{"compound": "Pt(110) contact to monolayer ZrS2", "method": "r²SCAN+rVV10", "remark": "the sheet didn't stay whole", "unrelaxed W_sep [J m⁻²]": 1.92, "interfacial spacing [angstrom]": 1.98, "work function Φ of the contact [eV]": 5.40, "change in vacuum level upon adsorption of the 2D material [eV]": -0.0113}
{"compound": "TaN(10-10) [P-62m] on top of AlAsO4(0001) [P3_121]", "method": "r²SCAN+rVV10 with HSE06 band edges", "remark": "this method failed a lab check: a barrier's change between two metals on one substrate", "n-type SBH [eV]": 1.14, "p-type SBH [eV]": 5.09}
{"compound": "Bi2Se3O10(100) [C2/c] deposited on Ba2ZnSb2(011) [Ibam]", "method": "r²SCAN+rVV10 with HSE06 band edges", "valence-band offset (film minus the substrate) [eV]": -3.58, "conduction-band offset (film minus the substrate) [eV]": 0.500}
{"compound": "MoTe2(0001) [P6_3/mmc] with a BaTe2(100) [I4/mcm] overlayer", "method": "r²SCAN+rVV10", "ideal work of separation (W_sep) [J m⁻²]": 0.308, "minimum distance across the interface d_min [angstrom]": 3.19, "interface dipole potential step ΔV [eV]": 0.129}
{"compound": "I41/a ZrGeO4(001) on Pa-3 MgTe2(100)", "method": "r²SCAN+rVV10", "ideal work of separation (W_sep) [J m⁻²]": 0.743, "minimum distance across the interface d_min [angstrom]": 2.06, "interface dipole potential step ΔV [eV]": -0.605}
{"compound": "Sb(0001)/ThO2(110) (fluorite type) stack", "method": "r²SCAN+rVV10", "interfacial separation [angstrom]": 3.24}
{"compound": "TiSb2(101) [I4/mcm] with an In(001) [I4/mmm] overlayer", "method": "r²SCAN+rVV10", "ideal work of separation (W_sep) [J m⁻²]": 1.26, "minimum distance across the interface d_min [angstrom]": 2.88, "work function difference (film minus the substrate) [eV]": -0.202}
{"compound": "Mg2NF(001) [I4_1/amd] deposited on ZrOS(100) [P2_13]", "method": "r²SCAN+rVV10 with HSE06 band edges", "valence-band offset (film minus the substrate) [eV]": -0.350, "conduction-band offset (film minus the substrate) [eV]": -0.160}